## La6OsGa2 (space group Immm)
r2SCAN results
density: 7.06 g cm⁻³
decomposition energy ΔE_d (compound minus competing phases): 49 meV/atom
E_coh per atom: 4.51 eV/atom
density of states at the Fermi energy: 0.87 per eV per atom

## CdBi2Se4 (space group #12)
r2SCAN+rVV10 results
density: 7.31 g cm⁻³
E_coh per atom: 2.98 eV/atom

## MnKO4 (space group #88)
r2SCAN+rVV10 results
density: 2.87 g cm⁻³
E_coh per atom: 4.22 eV/atom
observed: MnKO4 (Pnma): cohesive energy 2203.8 kJ/mol, or 3.8068 eV per atom (enthalpy of atomisation at 298.15 K); MnKO4 (phase not stated): density 2.703 g/cm³ (orthorhombic)

## CaRh3Ge2 (space group P6/mmm)
r2SCAN results
density: 8.03 g cm⁻³
decomposition energy ΔE_d (compound minus competing phases): -37 meV/atom
E_coh per atom: 5.12 eV/atom
density of states at the Fermi energy: 0.36 per eV per atom

## Ta2BSe2 (space group #166)
r2SCAN+rVV10 results
density: 10.13 g cm⁻³
decomposition energy ΔE_d (compound minus competing phases): 139 meV/atom
E_coh per atom: 6.46 eV/atom
density of states at the Fermi energy: 0.46 per eV per atom

## Bi2La (space group #62)
r2SCAN+rVV10 results
density: 9.57 g cm⁻³
decomposition energy ΔE_d (compound minus competing phases): 31 meV/atom
E_coh per atom: 3.96 eV/atom
density of states at the Fermi energy: 0.66 per eV per atom

## TiRbF3 (space group #221)
r2SCAN results
density: 4.14 g cm⁻³
decomposition energy ΔE_d (compound minus competing phases): 80 meV/atom
E_coh per atom: 4.75 eV/atom

## Ni3MnN (space group #123)
r2SCAN results
density: 7.68 g cm⁻³
decomposition energy ΔE_d (compound minus competing phases): 105 meV/atom
E_coh per atom: 4.53 eV/atom
density of states at the Fermi energy: 0.64 per eV per atom

## Cr5Li2O7 (space group #2)
r2SCAN+U results
density: 4.75 g cm⁻³
decomposition energy ΔE_d (compound minus competing phases): 138 meV/atom

## Mg2SrP2 (space group #139)
r2SCAN results
density: 2.90 g cm⁻³
decomposition energy ΔE_d (compound minus competing phases): 143 meV/atom
E_coh per atom: 3.41 eV/atom

## CuLuBaSe3 (space group #63)
r2SCAN+rVV10 results
density: 6.86 g cm⁻³
decomposition energy ΔE_d (compound minus competing phases): -57 meV/atom
E_coh per atom: 4.99 eV/atom

## Sn2Yb4O (space group #139)
r2SCAN results
density: 9.01 g cm⁻³
decomposition energy ΔE_d (compound minus competing phases): 11 meV/atom
E_coh per atom: 3.97 eV/atom
density of states at the Fermi energy: 2.51 per eV per atom

## CoPS (space group P213)
r2SCAN+rVV10 results
density: 5.17 g cm⁻³
decomposition energy ΔE_d (compound minus competing phases): 13 meV/atom
E_coh per atom: 4.50 eV/atom
observed: CoPS (pyrite-type derivative, tetragonal): density 5.08 g/cm³ (298 K, X-ray density)

## GaPt3 (space group #194)
r2SCAN results
density: 18.13 g cm⁻³
decomposition energy ΔE_d (compound minus competing phases): 105 meV/atom
E_coh per atom: 5.34 eV/atom
density of states at the Fermi energy: 0.82 per eV per atom

## ZrOSe (space group #62)
PBE results
density: 6.13 g cm⁻³
decomposition energy ΔE_d (compound minus competing phases): 128 meV/atom
E_coh per atom: 6.24 eV/atom

## VNbCoLiO6 (space group #1)
r2SCAN+U results
density: 4.90 g cm⁻³
decomposition energy ΔE_d (compound minus competing phases): 46 meV/atom

## SrNa2P4O12 (space group #5)
PBEsol results
density: 2.73 g cm⁻³

## Rb2RhH5 (space group Fmm2)
r2SCAN results
density: 2.86 g cm⁻³
E_coh per atom: 2.57 eV/atom

## PtNi3Ce4 (space group #25)
r2SCAN results
density: 8.91 g cm⁻³
decomposition energy ΔE_d (compound minus competing phases): 108 meV/atom
E_coh per atom: 4.93 eV/atom
density of states at the Fermi energy: 2.06 per eV per atom

## Sn3Se2Br2 (space group #12)
r2SCAN+rVV10 results
density: 5.36 g cm⁻³
decomposition energy ΔE_d (compound minus competing phases): 35 meV/atom
E_coh per atom: 3.28 eV/atom

## SrPd3Ga2 (space group P6/mmm)
r2SCAN results
density: 8.19 g cm⁻³
E_coh per atom: 4.11 eV/atom
density of states at the Fermi energy: 0.191 per eV per atom

## OsPS (space group #14)
r2SCAN+rVV10 results
density: 9.29 g cm⁻³
decomposition energy ΔE_d (compound minus competing phases): 71 meV/atom
E_coh per atom: 5.65 eV/atom
observed: density 9.24 g/cm³ (arsenopyrite type, 298 K, X-ray density)

## MnPb8O (space group P3m1)
r2SCAN results
density: 10.51 g cm⁻³
decomposition energy ΔE_d (compound minus competing phases): 74 meV/atom
E_coh per atom: 3.17 eV/atom
density of states at the Fermi energy: 0.39 per eV per atom

## Ruddlesden-Popper ZrSr2O4 (space group #139)
r2SCAN+rVV10 results
density: 5.11 g cm⁻³
decomposition energy ΔE_d (compound minus competing phases): 39 meV/atom
E_coh per atom: 6.48 eV/atom